sapphire (aluminum oxide), V_Al center, in its lowest form at each charge / HSEsol (remark: not checked against measurements) / P_min (q = -3, EF at VBM), lowest principal value of the elastic dipole tensor Pij (P > 0 for expansion) -2.1 eV / P2 (principal elastic dipole components ordered P1 ≤ P2 ≤ P3, positive = expansive), q = -3, EF = E_VBM 16.5 eV / largest principal value of the elastic dipole tensor in charge state -3 with the Fermi level at the VBM (positive for lattice expansion) 16.5 eV
MgO (magnesium oxide), N_O-V_O pair, in its lowest form at each charge / HSE06 (remark: the supercell may bias an open shell's anisotropy; not checked against measurements) / minimum principal component of the elastic dipole tensor for q = 0 (positive = expansive) 4.8 eV / intermediate eigenvalue of the elastic dipole tensor in charge state 0 (positive for lattice expansion) 6.2 eV / largest principal value of the elastic dipole tensor in charge state 0 (positive for lattice expansion) 6.6 eV